First-principles data

formula & space group & theory & remark & result \\
\hline
TiAl(001) (P4/mmm) grown on TaN(100) (Fm-3m) & - & r²SCAN+rVV10 & - & work of separation W_sep 3.86 J m⁻²; shortest interatomic distance across the interface 2.07 Å; contact potential difference 1.67 eV \\
Na2Se(110) (Fm-3m) grown on Lu2Ti2O7(110) (Fd-3m) & - & r²SCAN+rVV10 & - & work of separation W_sep 0.753 J m⁻²; shortest interatomic distance across the interface 2.26 Å; interface dipole Δ 0.304 eV \\
PrSF(001) (P4/nmm) grown on OsP2(101) (Pnnm) & - & r²SCAN+rVV10 & - & work of separation W_sep 1.43 J m⁻²; shortest interatomic distance across the interface 2.53 Å; interface dipole Δ -0.446 eV \\
SnSe2(0001) (P-3m1)/CaZn2P2(0001) (P-3m1) & - & r²SCAN+rVV10 with HSE06 band edges & - & valence band offset of SnSe2 with respect to CaZn2P2 -1.04 eV; conduction band offset of SnSe2 with respect to CaZn2P2 -1.27 eV \\
Cu2ZnGeTe4(100) (I-4) grown on Ga2O3(100) (C2/m), fit 2 & - & r²SCAN+rVV10 & - & work of separation W_sep 0.205 J m⁻²; shortest interatomic distance across the interface 3.08 Å; interface dipole Δ -0.405 eV \\
PbTe(100) (Fm-3m)/BaHBr(001) (P4/nmm) & - & r²SCAN+rVV10 with HSE06 band edges & - & valence band offset of PbTe with respect to BaHBr 1.78 eV; conduction band offset of PbTe with respect to BaHBr -1.91 eV \\
Ga0.8125In0.1875As/In0.5625Al0.4375As0.9375Sb0.0625, coherently strained to (001)-oriented InP & - & HSE06+SOC & - & conduction band offset of In0.5625Al0.4375As0.9375Sb0.0625 with respect to Ga0.8125In0.1875As 0.300 eV; valence band offset of Ga0.8125In0.1875As with respect to In0.5625Al0.4375As0.9375Sb0.0625 0.245 eV; calculated bandgap of Ga0.8125In0.1875As 0.626 eV; calculated bandgap of In0.5625Al0.4375As0.9375Sb0.0625 1.17 eV \\
Al2O3 with a Ti3Al metal gate & - & r²SCAN & a learned potential made the glass & Φm of the separated electrode 3.59 eV; work of adhesion Wad for rigid separation 2.94 J m⁻² \\
Fm-3m YN(100) on Pca21 HfO2(100) & - & r²SCAN+rVV10 & - & work of separation W_sep 1.87 J m⁻²; shortest interatomic distance across the interface 2.24 Å; interface dipole Δ -2.00 eV \\
W2C(010) (Pbcn) grown on ZnS(110) (F-43m) & - & r²SCAN+rVV10 & this method failed a lab check: work of separation & work of separation W_sep 2.22 J m⁻² \\
TiAl3(001) (I4/mmm) grown on Ir(100) (Fm-3m), fit 2 & - & r²SCAN+rVV10 & - & work of separation W_sep 5.92 J m⁻²; shortest interatomic distance across the interface 2.36 Å; contact potential difference -1.37 eV \\
Ni2B(110) (I4/mcm) grown on PbS(111) (Fm-3m) & - & r²SCAN+rVV10 & this method failed a lab check: work of separation & work of separation W_sep 2.01 J m⁻² \\
InP/In0.5625Al0.4375As on InP(001) & - & HSE06+SOC & - & conduction band offset of In0.5625Al0.4375As with respect to InP 0.140 eV; valence band offset of InP with respect to In0.5625Al0.4375As -0.231 eV; calculated bandgap of InP 1.38 eV; calculated bandgap of In0.5625Al0.4375As 1.29 eV \\
TiAl(110) (P4/mmm) grown on Cr5B3(112) (I4/mcm), fit 2 & - & r²SCAN+rVV10 & - & work of separation W_sep 4.22 J m⁻²; shortest interatomic distance across the interface 2.10 Å; contact potential difference -0.814 eV \\
Mg3NF3(100) (Pm-3m)/SrS(100) (Fm-3m) & - & r²SCAN+rVV10 with HSE06 band edges & - & valence band offset of Mg3NF3 with respect to SrS -0.773 eV; conduction band offset of Mg3NF3 with respect to SrS 1.29 eV \\
orthorhombic CdGa2O4 (cadmium gallate) & Pnma, orthorhombic & derived from HSE06 and from an estimate of the branch point (r²SCAN) & - & shifted charge neutrality level (CNL) relative to the CBM 0.295 eV \\
vertical Sb2Te3/In2Se3-tet heterostructure of monolayers & - & r²SCAN+rVV10 & - & interlayer adhesion energy 13.8 meV/Å²; interlayer distance 3.52 Å; interface dipole Δ -0.128 eV \\
TiN(100) (Fm-3m) grown on CaHI(001) (P4/nmm) & - & r²SCAN+rVV10 & this method failed a lab check: work of separation & work of separation W_sep 0.339 J m⁻² \\
Pnma Sr2Si(001) on Fm-3m BaO(100) & - & r²SCAN+rVV10 with HSE06 band edges & - & valence band offset of Sr2Si with respect to BaO 2.86 eV; conduction band offset of Sr2Si with respect to BaO 0.429 eV \\
Sb2Te3(0001) (R-3m) grown on BaSiO3(001) (P2_12_12_1) & - & r²SCAN+rVV10 & - & work of separation W_sep 0.275 J m⁻²; shortest interatomic distance across the interface 3.02 Å; interface dipole Δ 0.353 eV \\
NbO(100) (Pm-3m) grown on Al(100) (Fm-3m) & - & r²SCAN+rVV10 & - & work of separation W_sep 2.95 J m⁻²; shortest interatomic distance across the interface 2.71 Å; contact potential difference -1.01 eV \\
Cr(110) (Im-3m) deposited on Lu2O3(110) (Ia-3) & - & r²SCAN+rVV10 with HSE06 band edges & this method failed a lab check: a barrier's change between two metals on one substrate & n-type Schottky barrier 1.61 eV; p-type Schottky barrier 4.11 eV \\
CaH2(001) (Pnma) grown on CsBr(110) (Pm-3m) & - & r²SCAN+rVV10 & - & work of separation W_sep 0.698 J m⁻²; shortest interatomic distance across the interface 2.89 Å; interface dipole Δ 0.843 eV \\
Mo3Al2C(110) (P4_132) grown on Ca3SnO(110) (Pm-3m) & - & r²SCAN+rVV10 & - & shortest interatomic distance across the interface 2.85 Å; interface dipole Δ 2.05 eV \\
Ca0.5Sr0.5ZrO3/SrZrO3, coherently strained to (001)-oriented PrScO3 & - & a dielectric-dependent hybrid+SOC & this method failed a lab check: barrier for electrons & conduction band offset of SrZrO3 with respect to Ca0.5Sr0.5ZrO3 -0.102 eV \\
Cmcm ZrSi2(010) on Immm Li2PdO2(001), fit 2 & - & r²SCAN+rVV10 & - & shortest interatomic distance across the interface 1.96 Å; interface dipole Δ 0.520 eV \\
P4/mbm V3B2(100) on I4/mmm Nd2O2Te(103) & - & r²SCAN+rVV10 & this method failed a lab check: work of separation & work of separation W_sep 1.91 J m⁻² \\
I-42d CuAlSe2(101) on R3m GeTe(11-20) & - & r²SCAN+rVV10 & - & work of separation W_sep 0.508 J m⁻²; shortest interatomic distance across the interface 2.44 Å; interface dipole Δ 0.114 eV \\
BiTi8O7(010) (Cmmm) grown on BaAgP(11-20) (P6_3/mmc), fit 2 & - & r²SCAN+rVV10 & - & shortest interatomic distance across the interface 2.48 Å; interface dipole Δ 0.309 eV \\
CaBr2(110) (Pnnm) grown on LaLuO3(111) (Pnma) & - & r²SCAN+rVV10 & - & work of separation W_sep 0.633 J m⁻²; shortest interatomic distance across the interface 2.13 Å; interface dipole Δ 1.65 eV \\
RbErS2(10-14) (R-3m)/Ba3As2O8(01-12) (R-3m) & - & r²SCAN+rVV10 with HSE06 band edges & 4f levels left out & valence band offset of RbErS2 with respect to Ba3As2O8 2.41 eV; conduction band offset of RbErS2 with respect to Ba3As2O8 -0.696 eV \\
WSi2(110) (I4/mmm) grown on La2O3(0001) (P-3m1) & - & r²SCAN+rVV10 & this method failed a lab check: work of separation & work of separation W_sep 1.15 J m⁻² \\